Simulation summary

Q: What does HSE06 with spin–orbit coupling give for free holes in Cu₃NbO₄ (I-42m)?
A: The highest power factor normalised by the relaxation time at 300 K is 19 ×10¹⁰ W/(m K² s), the highest power factor normalised by the relaxation time at 600 K is 22 ×10¹⁰ W/(m K² s) and the highest power factor normalised by the relaxation time at 900 K is 20 ×10¹⁰ W/(m K² s).